Simulation summary

Q: What does LDA give for Li2PtAl in F-43m?
A: The elastic stiffness c44 is 72.43 GPa, the VRH Poisson's ratio is 0.309, the longitudinal wave velocity of the polycrystalline aggregate is 4.580 km/s, the polycrystalline transverse sound velocity is 2.410 km/s and the Debye temperature from elastic constants is 340.2 K.

Task: estimate the r²SCAN+rVV10 result for Mo₂TiSe₃Te₃ in Cm, no. 8.
Answer: average distance from the Mo site to its 6 nearest neighbors 2.646 Å

Task: estimate the PET-MAD-S 1.6 (machine-learned potential) result for HfW₃N₄ in C2/m, no. 12.
Answer: G_VRH 191.1 GPa, VRH Young's modulus 475.2 GPa, VRH Poisson's ratio 0.243, longitudinal wave velocity of the polycrystalline aggregate 6.016 km/s, polycrystalline transverse sound velocity 3.504 km/s and Debye temperature from elastic constants 528.8 K

Q: What does r²SCAN+rVV10 give for Pb3ZrTiRuO9 in Amm2 (+2.4% biaxial strain in the (100) plane)?
A: The atomic volume is 13.4 Å3/atom.

Task: estimate the LDA result for Li2BaGeO4 in I-42m.
Answer: atomic volume 12.6 Å3/atom

Task: estimate the GGA-PBEsol result for rock-salt NiO (remark: not the ground state).
Answer: density of states within about 0.2 eV of the Fermi energy 0.888 states/eV per atom, Fermi-surface average of vF 3.658 10⁵ m/s, spin polarization around the Fermi energy -21.09 % and largest on-site spin moment 0.912 μ_B
In experiments on NiO (Fm-3m), the ordered moment is 1.93 μB (for Ni).

Q: What does r²SCAN give for BI₃ in P6₃/m, no. 176 (external pressure of 4 GPa)?
A: The effective mass of electrons is 0.89 m_e.

Q: What does r²SCAN give for In₁₃C₂ in R3̄m, no. 166?
A: The enthalpy of formation is 0.32 eV atom⁻¹.

Task: estimate the BEEF-vdW result for Ru₇Co in R3̄m, no. 166.
Answer: net magnetization 0.29 Bohr magnetons per atom

Task: estimate the GGA-PBEsol result for Pb₃SnMgTe₅ in R3m, no. 160 (ε_[112̄0] = -2%, uniaxial) (remark: doubtful: the gap is so narrow that the bands may be inverted).
Answer: effective mass of electrons 0.18 m_e

Q: What does r²SCAN give for Sc₃IrRhPb in P4mm, no. 99?
A: The ρ is 9.092 g/cm³ and the mean nearest-neighbour distance is 2.841 Å.

Task: estimate the HSE result for BaCuSb in P63/mmc (+1.5% biaxial strain in the (10-10) plane) (remark: doubtful: the gap is so narrow that the bands may be crossed or inverted).
Answer: calculated minimum vertical band gap 0.513 eV